compound, space group, theory, result
Fe2TiSb, Fm-3m, r²SCAN + SOC, magnetocrystalline anisotropy coefficient -0.52 MJ/m³; magnetocrystalline anisotropy (MCA) -0.091 meV per magnetic atom
FePd8Pt2, C2/m, r²SCAN + SOC, magnetocrystalline anisotropy coefficient 0.67 MJ/m³; magnetocrystalline anisotropy (MCA) 0.68 meV per magnetic atom; μ₀H_a 3.5 T; magnetic hardness parameter κ 1.92; theoretical (BH)_max 45 kJ/m³
CoPd5P, P4/mmm, r²SCAN + SOC, magnetocrystalline anisotropy coefficient 0.35 MJ/m³; μ₀H_a 2.6 T
VFe2Pt, P4/mmm, r²SCAN + SOC, magnetocrystalline anisotropy coefficient 1.79 MJ/m³; magnetocrystalline anisotropy (MCA) 0.20 meV per magnetic atom; μ₀H_a 7.1 T; magnetic hardness parameter κ 2.37; theoretical (BH)_max 80 kJ/m³
RbMnZrF7, Cmcm, r²SCAN + SOC, magnetocrystalline anisotropy coefficient 0.0091 MJ/m³; magnetocrystalline anisotropy (MCA) 0.0086 meV per magnetic atom
Ni5Pd5Pt2, C2/m, r²SCAN + SOC, magnetocrystalline anisotropy coefficient 3.04 MJ/m³; magnetocrystalline anisotropy (MCA) 0.61 meV per magnetic atom; μ₀H_a 15 T; magnetic hardness parameter κ 3.90; theoretical (BH)_max 50 kJ/m³
V6PtGa5, Immm, r²SCAN + SOC, magnetocrystalline anisotropy coefficient 0.092 MJ/m³; magnetocrystalline anisotropy (MCA) 0.016 meV per magnetic atom
manganese monogermanide, P63/mmc, r²SCAN + SOC, magnetocrystalline anisotropy coefficient -0.057 MJ/m³; magnetocrystalline anisotropy (MCA) -0.012 meV per magnetic atom
BaFeRhAs2, I-4m2, r²SCAN + SOC, magnetocrystalline anisotropy coefficient 0.13 MJ/m³; magnetocrystalline anisotropy (MCA) 0.088 meV per magnetic atom
Sc4Co3Ni, P4/mmm, r²SCAN + SOC, magnetocrystalline anisotropy coefficient -0.010 MJ/m³; magnetocrystalline anisotropy (MCA) -0.0027 meV per magnetic atom
VRhSb, F-43m, r²SCAN + SOC, magnetocrystalline anisotropy coefficient -0.28 MJ/m³; magnetocrystalline anisotropy (MCA) -0.098 meV per magnetic atom
Ta2Fe3Ru, P63/mmc, r²SCAN + SOC, magnetocrystalline anisotropy coefficient -7.18 MJ/m³; magnetocrystalline anisotropy (MCA) -1.2 meV per magnetic atom
Ti3Cr2Ge3, P63/mcm, r²SCAN + SOC, magnetocrystalline anisotropy coefficient -0.16 MJ/m³; magnetocrystalline anisotropy (MCA) -0.062 meV per magnetic atom
AcFePoO6, P-31c, r²SCAN + SOC, magnetocrystalline anisotropy coefficient 0.12 MJ/m³; magnetocrystalline anisotropy (MCA) 0.10 meV per magnetic atom
Sc8MnAl2, Immm, r²SCAN + SOC, magnetocrystalline anisotropy coefficient 0.032 MJ/m³; magnetocrystalline anisotropy (MCA) 0.048 meV per magnetic atom
MnFe6Ge, P-6m2, r²SCAN + SOC, magnetocrystalline anisotropy coefficient -0.47 MJ/m³; magnetocrystalline anisotropy (MCA) -0.040 meV per magnetic atom